Simulation summary

Co6CuAg2Al6 (Fmmm) was studied in r²SCAN (remark: doubtful: it includes the strain energy of another functional's geometry), where its formation energy referenced to the I4/mmm phases of Co₂CuAl₂ and Co₂AgAl₂ equals 17.05 meV/atom.